DFT results

1. La4BiTeSe2 (P2/m): r²SCAN+rVV10 band centre from the Fermi level (filled shells, Bi 6p) -2.26 eV, electrons per atom (filled shells, Te 5s) 1.6, band centre from the Fermi level (filled shells, Te 5s) -12.07 eV, electrons per atom (filled shells, Te 5p) 4.4, band centre from the Fermi level (filled shells, Te 5p) -3.78 eV, electrons per atom (filled shells, Se 4p) 4.4